DFT results

PBEsol gives SrV3O8 (C2/m) a formation energy of -2.59 eV/atom.
rSCAN gives trigonal platinum indium sulfide Pt<sub>2</sub>InS<sub>3</sub> (P-3m1) (remark: doubtful: it includes the strain energy of another functional's geometry) a formation energy of -0.53 eV/atom.
SevenNet-l3i5 (machine-learned potential) predicts that SnGe3STeSe2 (Pm) has a formation energy of -0.24 eV/atom.
PBEsol gives orthorhombic titanium platinum nickel silicide Ti<sub>3</sub>Pt<sub>2</sub>NiSi<sub>3</sub> (Imm2) a formation energy of -0.91 eV/atom.
r2SCAN predicts that tetragonal magnesium copper phosphide MgCu<sub>4</sub>P<sub>2</sub> (P4<sub>2</sub>/mnm) has a formation energy of -0.26 eV/atom.
r2SCAN predicts that orthorhombic intermetallic Y<sub>3</sub>Zn<sub>2</sub>Al<sub>3</sub> (Cmcm) has a formation energy of -0.51 eV/atom.
HSE06 gives S1 Se4 Te1 Y4 (Cm) a formation energy of -2.12 eV/atom.
r2SCAN gives monoclinic ZrU<sub>3</sub>S<sub>4</sub>Se<sub>4</sub> (Pm) a formation energy of -1.68 eV/atom.
r2SCAN predicts that orthorhombic In<sub>8</sub>Ga<sub>4</sub>Sb<sub>9</sub>P<sub>3</sub> (Fmm2) has a formation energy of -0.24 eV/atom.
r2SCAN predicts that hexagonal intermetallic BaHfAu<sub>2</sub>Ga<sub>2</sub> (P-6m2) has a formation energy of -0.67 eV/atom.
HSE06 predicts that Al2Si2S3O3 (P1) has a formation energy of -1.72 eV/atom.
r2SCAN gives tetragonal intermetallic VCo<sub>4</sub>Al<sub>5</sub> (P4/mmm) a formation energy of -0.48 eV/atom.
BEEF-vdW predicts that monoclinic intermetallic Mg<sub>2</sub>CdSc<sub>6</sub>In<sub>3</sub> (C2/m) has a formation energy of -0.29 eV/atom.
r²SCAN+D3(BJ) predicts that trigonal intermetallic HfTa<sub>3</sub>V<sub>8</sub> (P3m1) has a formation energy of -0.08 eV/atom.
MACE-MPA-0 (machine-learned potential) predicts that cubic intermetallic Zr<sub>2</sub>Ag<sub>3</sub>PdSn<sub>2</sub> (Pn-3m) has a formation energy of -0.24 eV/atom.
N12 predicts that monoclinic zirconium vanadium tin selenide ZrVSnSe<sub>6</sub> (Cm) (remark: doubtful: it includes the strain energy of another functional's geometry) has a formation energy of -0.66 eV/atom.
HSE06 gives MgCdHgTe3 (Cm) a formation energy of -0.63 eV/atom.
LDA predicts that Hf3ZrO (Pm-3m) has a formation energy of -1.25 eV/atom.
r²SCAN+D3(BJ) predicts that monoclinic Mo<sub>3</sub>S<sub>2</sub>Se<sub>4</sub> (Cm) has a formation energy of -0.85 eV/atom.
WC gives tetragonal Al<sub>2</sub>GeS (I-42d) (remark: doubtful: it includes the strain energy of another functional's geometry) a formation energy of -0.42 eV/atom.
HSE06 predicts that hexagonal intermetallic ScPtNiGa (P-6m2) (remark: doubtful: it includes the strain energy of another functional's geometry) has a formation energy of -0.91 eV/atom.
optB88-vdW predicts that orthorhombic Ir<sub>2</sub>CoNiRh<sub>2</sub>Al<sub>8</sub> (Imm2) (remark: doubtful: it includes the strain energy of another functional's geometry) has a formation energy of -0.79 eV/atom.
WC gives monoclinic CuAg<sub>3</sub>Cd<sub>2</sub>Sn<sub>2</sub>Se<sub>8</sub> (C2) (remark: doubtful: it includes the strain energy of another functional's geometry) a formation energy of -0.25 eV/atom.
PBEsol predicts that monoclinic SiO<sub>2</sub> (C2/m) has a formation energy of -2.68 eV/atom. When SiO2 (alpha, P3121) is measured, the formation enthalpy is -910.94 kJ/mol, or -3.1471 eV/atom (298 K).